DFT results

An O atom (neighbours Zn at 2.03 Å (which has 4 O), In at 2.17 Å (5 O), In at 2.18 Å (5 O), In at 2.31 Å (5 O)) in amorphous In-Zn oxide (In:Zn = 2:1) (defect-free, quenched sample 4, 1 eV broadening, energy scale calibrated to ZnO's measured peak) was studied in r2SCAN with a full core hole (remark: not checked against measurements; a learned potential made the glass), where its O K-edge absorption cross section at the 1st of 2 peaks equals 1.18 Mb and its X-ray absorption cross-section σ at the 2nd of 2 O K-edge peaks equals 0.78 Mb.
An O atom (bonded to 3 In and 1 Zn; 3.92 Å from the defect) at an O vacancy holding two H (charge 0; as two H on metals; the missing O was bonded to 1 In and 2 Zn; nearest metals Zn at 2.0 Å, In at 2.0 Å, Zn at 2.3 Å, In at 3.2 Å and Ga at 3.5 Å) in amorphous indium gallium zinc oxide with an atomic ratio of In:Ga:Zn = 3:1:2 was studied in r²SCAN (remark: such values missed their lab check; a learned potential made the glass), where its ¹⁷O C_Q equals -2.84 MHz and its η (EFG) equals 0.53.
Within harmonic transition-state theory on rev-vdW-DF2, the surface reaction SiClOCH(CH3)2_ads → CH3CH(CH3)O_ads + SiCl_ads at the Si/Ti-terminated (0001) surface of Ti5Si3 (remark: this method missed its lab check on barriers; the program warned about an electronic state; the barrier may be too low, as DFT didn't follow the whole path) is found to have a log10 k_fwd (s⁻¹) at 200 °C of 7.2, a log10 k_fwd (s⁻¹) at 300 °C of 8.3, a log10 k_fwd (s⁻¹) at 400 °C of 9.0 and a log₁₀(k_−1/s⁻¹), reverse step, per site with θ = 1 for each reacting adsorbate, T = 300 °C of 1.8.
Within r²SCAN, Ni at the coincidence interface of Ir(111) with Al-terminated α-Al2O3(0001) (most stable interstitial site, one solute atom per 0.77 nm², matched at 3:1 surface cells, rotated by 30°, Al2O3 strained by -1.1% and -1.1%) (remark: not checked against measurements; an idealized interface, with no sites tried inside the Al2O3; the cell's two interfaces act on each other across the thin layer) is found to have a segregation energy relative to a substitutional site in bulk Ir (negative = favorable segregation) of 0.47 eV.
A Na-on-Mg substitution (Na_Mg) in rock salt magnesia (charge 0, spin 1/2, about Cs symmetry, nucleus: Mg with 6 O at 2.02 to 2.13 Å, 2.13 Å from the atom with the most spin) was studied in DD-PBE0 on HSE06 geometries (remark: HSE06, which gave the structure, may spread the hole too far; its structure isn't quite that of the measured centre), where its CQ(²⁵Mg) equals 4.47 MHz and its local spin population from Voronoi analysis equals 0.004 electrons.
the reaction MoH2Cp2* + H* → MoHCp2* + H2* on Mo/Si-terminated tetragonal MoSi2(110) was studied in rev-vdW-DF2 (remark: this method missed its lab check), where its E_act vs. separately adsorbed reactants equals 0.36 eV.
An O atom (bonded to 3 Ir of the surface) of the adsorbed product of the step OMe* → O* + CH3* (earlier: OMe is adsorbed alone) on bare Ir(111) surface (coverage 0.98 per nm²) was studied in r2SCAN ΔSCF on r2SCAN+rVV10 geometries (remark: not checked against measurements; the product may have lower forms), where its core-level O 1s binding-energy shift (relative to O bonded to H and C in gaseous MeOH, after adding the adsorbate-free surface's work function) equals -3.43 eV, its initial-state part of the O 1s shift (relative to O bonded to H and C in gaseous MeOH, after adding the adsorbate-free surface's work function) equals 2.49 eV and its final-state (screening) part of the O 1s shift (relative to O bonded to H and C in gaseous MeOH, after adding the adsorbate-free surface's work function) equals -5.92 eV.
The Lu–Nb complex (Lu_Hf–Nb_Hf) in monoclinic hafnia (P21/c) (in its lowest form at each charge) was studied in HSE (remark: the supercell may bias an open shell's anisotropy; not checked against measurements), where its lowest eigenvalue of the elastic dipole tensor in charge state -1, with the Fermi level at the VBM (positive for lattice expansion) equals 2.0 eV, its intermediate principal component of the defect elastic dipole in charge state -1, Fermi energy at the valence-band maximum, positive for a defect that expands the host equals 3.7 eV and its elastic dipole tensor, max. principal value (q = -1, EF at VBM, > 0 for expansion) equals 7.6 eV.